Computed values

With PBEsol, we obtain for ordered LaTe0.75S0.25 [R-3m] a volume of 30.4 Å³ per atom.
Calculations on InMg2PtSr [I4mm] with r²SCAN yield a volume of 24.7 Å³ per atom.